r2SCAN meta-GGA predicts that ordered CdPbS0.5Te1.5 (P3m1, trigonal) (same cell size and shape as Cd2Hg2STe3) (remark: without LO-TO splitting) has a highest-frequency Γ mode without LO–TO splitting of 278 cm^-1.
DFT (PBEsol) predicts that Nb8Ag (I4/mmm) (+1% biaxial strain in the (001) plane) has a lowest Γ-point phonon frequency excluding acoustic modes (imaginary reported as negative) of 100.0 cm^-1.